compound	symmetry	case	method	density of states within about 0.4 eV of the Fermi level [states/eV per atom]
AuCu6Sn5	Pm	point defect In_Sn (site 4 of 5), 1 in 10	r2SCAN+SOC	0.350